Computed values

RaBa2Sb2 in P-3m1 by DFT (r2SCAN) → calculated Eg (direct) 0.88 eV
CsGeCl₃ in Pm by HSEsol → enthalpy of formation -1.43 eV per atom
MnNiAs in R3m by DFT (r2SCAN) → ρ 7.27 g/cm^3, energy relative to competing phases 43 meV atom⁻¹, atomisation energy per atom 3.96 eV per atom, DOS at the Fermi level 0.33 per eV per atom
KTiCl3 in Pnma by r2SCAN+rVV10 → V/N 24.8 Å³/atom
NaLa(CO₃)₂ in Pmc2₁ by PBE0 → enthalpy of formation -2.23 eV per atom
LiDyS₂ in R3̄m by vdW-DF3-opt2 (remark: 4f levels left out) → calculated electronic band gap 1.87 eV
CsSrCl₃ in R3̄c by hybrid DFT (HSE06) → calculated Eg (direct) 6.66 eV
CsAcMgPoTe₂ in Cmcm by DFT (r2SCAN) → enthalpy of formation -1.46 eV per atom